{"compound": "CaAg2GaAl", "space_group": "Imm2, #44", "method": "DFT (r2SCAN)", "hyperbolic spectral bandwidth Δ(ħω) [eV]": 0.00, "absorptive part ε_2 of the interband dielectric function averaged from 800 to 2500 nm": 23}
{"compound": "LiMg4PdAu2", "space_group": "R-3m", "method": "DFT (r2SCAN)", "hyperbolic spectral bandwidth Δ(ħω) [eV]": 0.00, "absorptive part ε_2 of the interband dielectric function averaged from 800 to 2500 nm": 47}
{"compound": "La6Zn7", "space_group": "R-3m, #166", "method": "DFT (r2SCAN)", "hyperbolic spectral bandwidth Δ(ħω) [eV]": 0.00, "absorptive part ε_2 of the interband dielectric function averaged from 800 to 2500 nm": 61}
{"compound": "Hf3Fe2Zn3", "space_group": "P-62m, #189", "method": "DFT (r2SCAN)", "hyperbolic spectral bandwidth Δ(ħω) [eV]": 0.00, "absorptive part ε_2 of the interband dielectric function averaged from 800 to 2500 nm": 44}
{"compound": "BaRhGe2", "space_group": "Cmcm, #63", "method": "DFT (r2SCAN)", "hyperbolic spectral bandwidth Δ(ħω) [eV]": 0.00, "absorptive part ε_2 of the interband dielectric function averaged from 800 to 2500 nm": 30}
{"compound": "YPdAu", "space_group": "I4mm", "method": "DFT (r2SCAN)", "hyperbolic spectral bandwidth Δ(ħω) [eV]": 0.00, "absorptive part ε_2 of the interband dielectric function averaged from 800 to 2500 nm": 24}
{"compound": "CaPd6Sn4", "space_group": "P-6m2, #187", "method": "DFT (r2SCAN)", "hyperbolic spectral bandwidth Δ(ħω) [eV]": 0.00, "absorptive part ε_2 of the interband dielectric function averaged from 800 to 2500 nm": 45}
{"compound": "LaRhIr2", "space_group": "R-3m, #166", "method": "DFT (r2SCAN)", "hyperbolic spectral bandwidth Δ(ħω) [eV]": 0.00, "absorptive part ε_2 of the interband dielectric function averaged from 800 to 2500 nm": 51}
{"compound": "CaRuZn3", "space_group": "Cmcm", "method": "DFT (r2SCAN)", "hyperbolic spectral bandwidth Δ(ħω) [eV]": 0.00, "absorptive part ε_2 of the interband dielectric function averaged from 800 to 2500 nm": 39}
{"compound": "CaIrPdSi2", "space_group": "I-4m2", "method": "DFT (r2SCAN)", "hyperbolic spectral bandwidth Δ(ħω) [eV]": 0.00, "absorptive part ε_2 of the interband dielectric function averaged from 800 to 2500 nm": 34}
{"compound": "CrRh2Pd", "space_group": "P4/mmm, #123", "method": "DFT (r2SCAN)", "hyperbolic spectral bandwidth Δ(ħω) [eV]": 0.00, "absorptive part ε_2 of the interband dielectric function averaged from 800 to 2500 nm": 71}
{"compound": "LaY2In6", "space_group": "P6/mmm, #191", "method": "DFT (r2SCAN)", "hyperbolic spectral bandwidth Δ(ħω) [eV]": 0.00, "absorptive part ε_2 of the interband dielectric function averaged from 800 to 2500 nm": 35}
{"compound": "La6Ag5Zn", "space_group": "Immm, #71", "method": "DFT (r2SCAN)", "hyperbolic spectral bandwidth Δ(ħω) [eV]": 0.00, "absorptive part ε_2 of the interband dielectric function averaged from 800 to 2500 nm": 26}
{"compound": "ScZnAl2", "space_group": "Ama2, #40", "method": "DFT (r2SCAN)", "hyperbolic spectral bandwidth Δ(ħω) [eV]": 0.00, "absorptive part ε_2 of the interband dielectric function averaged from 800 to 2500 nm": 36}
{"compound": "Zr6IrGe2", "space_group": "P-62m, #189", "method": "DFT (r2SCAN)", "hyperbolic spectral bandwidth Δ(ħω) [eV]": 0.00, "absorptive part ε_2 of the interband dielectric function averaged from 800 to 2500 nm": 40}
{"compound": "RbOsIrP2", "space_group": "I-4m2", "method": "DFT (r2SCAN)", "hyperbolic spectral bandwidth Δ(ħω) [eV]": 0.32, "absorptive part ε_2 of the interband dielectric function averaged from 800 to 2500 nm": 3.3}
{"compound": "Sc3AgAu2", "space_group": "P-3m1, #164", "method": "DFT (r2SCAN)", "hyperbolic spectral bandwidth Δ(ħω) [eV]": 0.00, "absorptive part ε_2 of the interband dielectric function averaged from 800 to 2500 nm": 19}
{"compound": "Ag5Al4", "space_group": "I4/mmm, #139", "method": "DFT (r2SCAN)", "hyperbolic spectral bandwidth Δ(ħω) [eV]": 0.00, "absorptive part ε_2 of the interband dielectric function averaged from 800 to 2500 nm": 59}
{"compound": "Pt3In2As", "space_group": "Cmcm, #63", "method": "DFT (r2SCAN)", "hyperbolic spectral bandwidth Δ(ħω) [eV]": 0.00, "absorptive part ε_2 of the interband dielectric function averaged from 800 to 2500 nm": 41}
{"compound": "LaMg5Rh2", "space_group": "Immm", "method": "DFT (r2SCAN)", "hyperbolic spectral bandwidth Δ(ħω) [eV]": 0.00, "absorptive part ε_2 of the interband dielectric function averaged from 800 to 2500 nm": 46}
{"compound": "Y5Rh4In", "space_group": "P4/mmm", "method": "DFT (r2SCAN)", "hyperbolic spectral bandwidth Δ(ħω) [eV]": 0.00, "absorptive part ε_2 of the interband dielectric function averaged from 800 to 2500 nm": 32}
{"compound": "Mg12Zn6Ga", "space_group": "R-3", "method": "DFT (r2SCAN)", "hyperbolic spectral bandwidth Δ(ħω) [eV]": 0.00, "absorptive part ε_2 of the interband dielectric function averaged from 800 to 2500 nm": 87}
{"compound": "Ca2LaCu6", "space_group": "P6/mmm, #191", "method": "DFT (r2SCAN)", "hyperbolic spectral bandwidth Δ(ħω) [eV]": 0.00, "absorptive part ε_2 of the interband dielectric function averaged from 800 to 2500 nm": 31}
{"compound": "Mg3PdCu", "space_group": "Cmcm, #63", "method": "DFT (r2SCAN)", "hyperbolic spectral bandwidth Δ(ħω) [eV]": 0.00, "absorptive part ε_2 of the interband dielectric function averaged from 800 to 2500 nm": 18}